1. PbO-type FeTe: r2SCAN+rVV10 magnetic moment per atom 1.2 μB per atom
2. monoclinic CrCl<sub>3</sub>, two-dimensional crystal, 2-layer: rev-vdW-DF2 magnetic moment per atom 0.8 μB per atom
3. Ta, (001) surface slab, thickness of about 13 Å, with substitution of the outermost Ta by Fe: DFT (PBEsol) magnetic moment per atom 0.4 μB per atom
4. orthorhombic CrNiO<sub>4</sub> in Cmcm, no. 63: DFT (PBEsol) magnetic moment per atom 0.3 μB per atom
5. tetragonal AuIrMn<sub>2</sub> in P4/mmm, no. 123, (110) surface plane, film 4.0 angstroms in thickness: DFT (PBEsol) (remark: not the ground state) magnetic moment per atom 2.1 μB per atom
6. rhombohedral FeNi in R-3m, no. 166, (10-10) surface plane, film 5.7 angstroms in thickness: DFT-LDA magnetic moment per atom 1.7 μB per atom
7. B2 CoFe: LAK magnetic moment per atom 2.4 μB per atom; vs measured: saturation moment per atom 2.42 μB (ordered alloy)
8. monoclinic CuCo in P2/m, no. 10: DFT (PBE) magnetic moment per atom 0.8 μB per atom
9. cubic Co in Fd-3m, no. 227, (001) surface plane, film 5.9 angstroms in thickness: DFT (PBE) magnetic moment per atom 1.7 μB per atom
10. orthorhombic Cu<sub>5</sub>PtNi<sub>2</sub>Co<sub>4</sub> in Pmm2, no. 25: DFT (PBE) magnetic moment per atom 0.7 μB per atom
11. CuAl2-type Sn<sub>2</sub>Fe: WC (remark: not the ground state) magnetic moment per atom 0.5 μB per atom
12. PtSi, (010) surface slab, thickness of about 7 Å, with substitution of the outermost Pt by Ti: DFT (PBE) magnetic moment per atom 0.1 μB per atom
13. HfTiV2O8 in Immm: WC magnetic moment per atom 0.2 μB per atom
14. orthorhombic CuNiCo in Imm2, no. 44, (010) surface plane, film 3.6 angstroms in thickness: r2SCAN meta-GGA magnetic moment per atom 0.9 μB per atom
15. MnAs in Pnma, (001) surface, 8.9 Å film: rev-vdW-DF2 magnetic moment per atom 1.0 μB per atom
16. monoclinic CrMoSiGe in P2<sub>1</sub>, no. 4: DFT (PBEsol) magnetic moment per atom 0.4 μB per atom